DFT results

compound & symmetry & case & measured & method & remark & surface energy [J/m²] \\
\hline
rock-salt CaO & Fm-3m & (110) surface, 8.6 Å film & CaO (Fm-3m): mean surface energy = 1.31 J/m² (298 K, surface enthalpy) & PBE+D3(BJ) & doubtful: it includes the strain energy of another functional's geometry & 1.87 \\
Nb1 Re1 Si4(100) surface & C2/m, monoclinic & 4.0 Å thick layer & - & DFT-PBE & - & 2.02 \\
Co2 Fe1 Ni1(110) surface & P4/mmm, tetragonal & 3.5 Å thick layer & - & DFT-PBEsol & - & 2.73 \\
Mo(001) surface & - & 6.3 Å thick layer & Mo (bcc, Im-3m): mean surface energy = 2.2 J/m² & DFT-PBE & - & 3.20 \\
Cd2 Hg1 S2 Se1(11-20) surface & P3m1, trigonal & 6.3 Å thick layer & - & MACE-MPA-0 (machine-learned potential) & - & 0.27 \\
LiNbO3-type ZnSnO3 & R3c & (11-20) surface, 8.0 Å film & - & rigid-ion Morse (force field) & - & 1.96 \\
Cu1 Pt1 Sn2(10-10) surface & P-3m1, trigonal & 10.6 Å thick layer & - & RPBE & doubtful: it includes the strain energy of another functional's geometry & 0.75 \\
α-cristobalite SiO2 & P41212 & (001) surface, 8.9 Å film & SiO2 (phase not stated): mean surface energy = 0.287 J/m² & revPBE & doubtful: it includes the strain energy of another functional's geometry & 1.88 \\
epsilon-Cu3Sn(100) surface & Pmmn, orthorhombic & 6.4 Å thick layer & - & PET-OMAD-S (machine-learned potential) & - & 1.02 \\
Au1 Cu1 I2(11-20) surface & P3m1, trigonal & 6.7 Å thick layer & - & DFT-PBE & - & -0.03 \\
Cd3 Sc1(0001) surface & P63/mmc, hexagonal & 9.6 Å thick layer & - & DFT-PBEsol & - & 0.96 \\
Co1 Rh1(11-20) surface & R-3m, rhombohedral & 7.9 Å thick layer & - & AM05 & doubtful: it includes the strain energy of another functional's geometry & 2.77 \\
Hf1 Te2(001) surface & Fd-3m, cubic & 11.3 Å thick layer & - & CHGNet 0.3.0 (machine-learned potential) & - & 0.13 \\
FeB-type ZrGe(010) surface & - & 3.9 Å thick layer & - & PET-OMat-S (machine-learned potential) & - & 1.48 \\
orthorhombic PtSi(001) surface & Pnma, orthorhombic & 14.8 Å thick layer & - & PET-OMat-S (machine-learned potential) & - & 1.39 \\
dhcp Al(10-10) surface & - & 12.4 Å thick layer & Al (Fm-3m): mean surface energy = 1.08 J/m² (at the melting point) & DFT-PBE & - & 0.84 \\